Crystal; Symmetry; Case; Method; Result
Ba2Li3Ge; R-3m; on the lattice of Ba2Mg3Ge; DFT (r2SCAN); lowest ω_opt(Γ) (< 0 if imaginary) -78.81 cm^-1
gamma titanium aluminide; -; -3% uniaxial strain along [001]; HISS; lowest ω_opt(Γ) (< 0 if imaginary) 301.1 cm^-1
ordered Mg0.5Hg0.5Se; P2_1/m; -; DFT-PBEsol; "lowest ω_opt(Γ) (< 0 if imaginary) 17.91 cm^-1; average lattice thermal conductivity at room temperature 1.419 W/mK; isotropic average of the lattice thermal conductivity tensor at room temperature in the absence of isotopic disorder 1.429 W/mK"
K2BaTa2O7; I4/mmm; on the lattice of K2SrTa2O7; r2SCAN+D3(BJ); "lowest ω_opt(Γ) (< 0 if imaginary) 73.76 cm^-1; mean electronic dielectric constant ε_∞ 3.978; n_∞ (orientational average) 1.994; birefringence Δn (n_e − n_o) -0.124"
HgZn3STe3; R3m; -; Stillinger-Weber (force field); lowest ω_opt(Γ) (< 0 if imaginary) 35.83 cm^-1
IrCo7; Fm-3m; on the lattice of IrRh7; PET-OMat-S (machine-learned potential); lowest ω_opt(Γ) (< 0 if imaginary) 58.16 cm^-1
VWO5; Amm2; on the lattice of RuWO5; DFT-PBEsol; lowest ω_opt(Γ) (< 0 if imaginary) -460.0 cm^-1
LiAlSiSe4; I-4; -; DFT-PBEsol; "lowest ω_opt(Γ) (< 0 if imaginary) 73.35 cm^-1; mean electronic dielectric constant ε_∞ 6.082; n_∞ (orientational average) 2.466; birefringence Δn (n_e − n_o) 0.085"
monoclinic Ba2BiTaO6; -; -; DFT (r2SCAN); "lowest ω_opt(Γ) (< 0 if imaginary) 57.09 cm^-1; mean electronic dielectric constant ε_∞ 5.138; n_∞ (orientational average) 2.267"
AgAl4; I4/mmm; -; EAM (force field); lowest ω_opt(Γ) (< 0 if imaginary) 79.03 cm^-1
Na3In3SeS5; P31m; at 1.5 GPa; DFT (r2SCAN); lowest ω_opt(Γ) (< 0 if imaginary) 86.21 cm^-1
Ga3AlP2Sb2; P3m1; -; hybrid DFT (HSE06); lowest ω_opt(Γ) (< 0 if imaginary) 44.04 cm^-1